Simulation summary

With B3LYP-D4/C-PCM with 12 explicit outer waters, we obtain for Mn(NH3)4(H2O)2³⁺ (aq) (six-coordinate octahedral, quintet spin state) an average Mn–NH3 bond length of 2.044 Å, a ⟨r(Mn–OH2)⟩ of 2.235 Å, a H-bond count with outer waters (solute as donor) of 12 and a nHB accepted from outer-shell waters of 1.

With B3LYP-D4/C-PCM with 12 explicit outer waters, we obtain for Mn(NH3)3(H2O)3³⁺ (aq) (six-coordinate octahedral, quintet spin state) an average Mn–NH3 bond length of 2.034 Å, a ⟨r(Mn–OH2)⟩ of 2.163 Å, a H-bond count with outer waters (solute as donor) of 12 and a nHB accepted from outer-shell waters of 2.